Calculated properties

At the r2SCAN+rVV10 level, Na4Ce3PaSe8 (R-3m) shows an average Na Bader charge of 0.86 e, an average Ce Bader charge of 1.76 e, an average Pa Bader charge of 2.01 e and an average Se Bader charge of -1.34 e.